* orthorhombic Sr₂AgCu₃As₄ [C222]: TASK electronic density of states near the Fermi level (within about 0.4 eV) 0.316 states/eV per atom